Simulation summary

Cl6 Ni1 Ra1 (No. 166)
functional: r²SCAN
cell volume per atom: 25 Å3/atom

Ge1 Sn3 Te4 (No. 13), +1.5% uniaxial strain parallel to [001]
functional: MACE-MPA-0 (machine-learned potential)
cell volume per atom: 31 Å3/atom